Simulation summary

With DD-PBE0 on HSE06 geometries, we obtain for As on N's site next to Fe on Ga's site in wurtzite GaN (P63mc) (charge 0, spin 5/2, about C3v symmetry, nucleus: Fe with 3 N at 1.95 Å and 1 As at 2.30 Å, part of the defect and with the most spin) a net spin on the atom (in its Voronoi cell) of 3.929 electrons.
With r2SCAN on HSE06 geometries, we obtain for an aluminum–sulfur defect pair (Al_Ge–S_Ge) in Ge (at the measured lattice, charge 0, spin 1/2, about C3v symmetry, nucleus: Ge with 3 Ge at 2.45 to 2.46 Å and 1 S at 2.51 Å, with the most spin, mean of 3 alike) (remark: the cell is far too small for this state; sensitive to the k-mesh) a net spin on the atom (in its Voronoi cell) of 0.124 electrons.